Simulation summary

r²SCAN run on CsLiCrO4 [P21/c] finished: rms displacement of Cs along the a axis at 298 K = 0.173 Å, RMS atomic displacement (Cs, b axis, 298 K) = 0.151 Å, square root of the c-axis mean-square displacement (MSD) of Cs at 298 K = 0.155 Å, rms displacement of Li along the a axis at 298 K = 0.140 Å, RMS atomic displacement (Li, b axis, 298 K) = 0.145 Å, square root of the c-axis mean-square displacement (MSD) of Li at 298 K = 0.139 Å